PBE run on zirconium titanium nitride (ZrTi2N3) (space group P-3m1, no. 164), neutral Zr-on-Ti antisite defect, 24-site supercell, all Δμ = 0 relative to the elemental phases finished: formation energy = 0.18 eV
r²SCAN run on Ru-Al compound RuAl2 (space group I4/mmm, no. 139), neutral Ru-on-Al antisite defect, 27-atom cell, Al-rich growth conditions (remark: doubtful: it includes the strain energy of another functional's geometry) finished: formation energy = 4.15 eV
r2SCAN+D3(BJ) run on BiSbSeTe2 (space group P-1), neutral Sb interstitial, 30-atom cell, from the pure elements finished: formation energy = 2.21 eV
PBEsol run on 4H-ZnS (space group P63mc, no. 186), neutral S vacancy defect (site 2 of 2), (0001) biaxial strain ε = -1.5%, 32-atom cell, Zn-rich limit (remark: doubtful) finished: formation energy = 1.98 eV
PET-OMat-S (machine-learned potential) run on N4 P1 Sc5 (space group R-3m, no. 166), neutral Sc vacancy defect (site 3 of 3), 30-site supercell, all Δμ = 0 relative to the elemental phases finished: formation energy = 6.04 eV
SevenNet-l3i5 (machine-learned potential) run on rock-salt HfN (space group Fm-3m), neutral N interstitial, 32-atom cell, Hf-rich finished: formation energy = 5.85 eV
PBEsol run on titanium tantalum niobium oxide (TiTaNbO6) (space group C2/m, no. 12), neutral Ta-on-Ti antisite defect, 36-site supercell, all Δμ = 0 relative to the elemental phases finished: formation energy = 1.18 eV
LAK run on ordered Sn0.75Ge0.25O2 (space group Pmmm, no. 47), neutral H interstitial, 24-site supercell, all Δμ = 0 relative to the elemental phases (remark: doubtful: it includes the strain energy of another functional's geometry) finished: formation energy = 1.26 eV
LDA run on MnRhP4 (space group P2/m), neutral O interstitial, 24-atom cell, from the pure elements (remark: doubtful) finished: formation energy = 0.67 eV
AM05 run on Na2FeCoF6 (space group C2/m), neutral F vacancy (next to 2 Co), 30-atom cell, from the pure elements (remark: doubtful: it includes the strain energy of another functional's geometry) finished: formation energy = 4.12 eV
LDA run on tantalum niobium carbide (Ta2NbC3) (space group P-3m1, no. 164), neutral C vacancy defect (next to 6 Ta), 24-site supercell, all Δμ = 0 relative to the elemental phases (remark: doubtful: it includes the strain energy of another functional's geometry) finished: formation energy = 0.79 eV
revPBE run on Ga2PSb (space group P-4m2), neutral P-on-Sb antisite, under +1% of biaxial strain in the (001) plane, 32-atom cell, from the pure elements (remark: doubtful: it includes the strain energy of another functional's geometry) finished: formation energy = -0.92 eV
PBEsol run on Ni-Al compound NiAl7 (space group C2/m, no. 12), neutral N interstitial, 32-site supercell, all Δμ = 0 relative to the elemental phases finished: formation energy = -0.36 eV
PBE run on m-HfO2, neutral H interstitial, 24-atom cell, Hf-rich growth conditions (remark: doubtful: it includes the strain energy of another functional's geometry) finished: formation energy = 2.49 eV
PBEsol run on Bi2 Ge1 Sb2 Te7 (space group P-3m1, no. 164), neutral Te vacancy defect (next to 6 Bi), 36-site supercell, all Δμ = 0 relative to the elemental phases (remark: doubtful: it includes the strain energy of another functional's geometry) finished: formation energy = 2.11 eV
r²SCAN run on L21-TiNi2Al, neutral Ni vacancy defect, 32-site supercell, all Δμ = 0 relative to the elemental phases (remark: doubtful: it includes the strain energy of another functional's geometry) finished: formation energy = 1.43 eV